Computed values

α-Al2O3 [#167], hydrogen-on-oxygen substitution by r2SCAN => distance from the H atom to its nearest neighbour, Al (charge 0) 1.64 Å, displacement of the H atom from the lattice site (charge 0) 0.39 Å, distance from the H atom to its nearest neighbour, Al (charge -1) 1.61 Å, displacement of the H atom from the lattice site (charge -1) 1.74 Å